Calculated properties

| compound | symmetry | theory | atomic volume [Å3/atom] |
|---|---|---|---|
| Mo₃Al₅ | P4/mmm | EAM (force field) | 17.3 |